At the r²SCAN level, Si substituting for Cu in 2H-YCuO2 in P63/mmc (25% Si) shows a lattice constant a of 3.593 Å, a c-axis length of 10.89 Å, an average of the 2 shortest interatomic distances from the doping site of 1.713 Å and a relative change in volume per atom of -0.331 %.
At the r2SCAN+rVV10 level, the (100) surface plane of Yb₃Co in Pnma (7.1 Å thick film) (remark: doubtful: it includes the strain energy of another functional's geometry) shows a surface energy of 0.9 J m⁻².
At the r²SCAN level, Zr5MnSb2 in I4/mcm shows a magnetization M of 0.2 μB per atom.
According to rev-vdW-DF2, the neutral point defect V_Ge (site 2 of 4) in ordered Sn₀.₁₂₅Ge₀.₈₇₅ in P4̄m2 (32-site supercell, μ_Ge at the Ge-rich limit) (remark: doubtful: it includes the strain energy of another functional's geometry) has a formation energy of 0.9 eV.